## Ba4SrInAl5 (P-6m2), La_Ba defect (14-fold site), 1 in 12
DFT-r2SCAN results
electronic DOS in a window of about ±0.4 eV centered on the Fermi energy: 0.608 states/eV per atom

## Ge3C2 (Imm2), v_C× defect (site 2 of 2), 30-atom cell
DFT-PBEsol results
remark: doubtful: it relaxed to a cell whose proportions differ from the given one's by over 8%
electronic DOS in a window of about ±0.4 eV centered on the Fermi energy: 0.160 states/eV per atom

## TaRe3S4Te4 (R3m)
AM05 results
electronic DOS in a window of about ±0.4 eV centered on the Fermi energy: 0.419 states/eV per atom

## Hf3ZrN4 (C2/c)
optB88-vdW results
electronic DOS in a window of about ±0.4 eV centered on the Fermi energy: 0.299 states/eV per atom

## Sr4MgIn3 (R-3m)
DFT-r2SCAN results
electronic DOS in a window of about ±0.4 eV centered on the Fermi energy: 0.573 states/eV per atom

## Pd6Ag7Hg (C2)
DFT-r2SCAN results
electronic DOS in a window of about ±0.4 eV centered on the Fermi energy: 0.351 states/eV per atom

## Ru2PtNiAl4 (P4mm), Mn_Ru defect (14-fold site), 1 in 8
HSEsol results
remark: doubtful
electronic DOS in a window of about ±0.4 eV centered on the Fermi energy: 0.249 states/eV per atom
net spin magnetic moment per cell: 3.859 μB

## LaSc2Rh9 (C2/m), Co_Rh defect (12-fold site), 1 in 27
WC results
electronic DOS in a window of about ±0.4 eV centered on the Fermi energy: 1.024 states/eV per atom
spin polarisation in the vicinity of the Fermi level: -5.93 %
net spin magnetic moment per cell: 1.73 μB
highest spin magnetic moment among all atomic sites: 1.319 μB